{"compound": "GaAl6Sb4As3", "space_group": "R3m, No. 160", "method": "PET-MAD-S 1.6 (machine-learned potential)", "formation energy from the elements [eV per atom]": -0.37}
{"compound": "Hf6NiGa2", "space_group": "P-62m, No. 189", "method": "mBEEF", "formation energy from the elements [eV per atom]": -0.42}
{"compound": "HgCd3S3Te", "space_group": "R3m", "method": "DFT (PBEsol)", "cell volume per atom [A^3/atom]": 27.1}
{"compound": "Sr2TiBiO6", "space_group": "R-3, No. 148", "method": "MACE-MPA-0 (machine-learned potential)", "formation energy from the elements [eV per atom]": -2.58}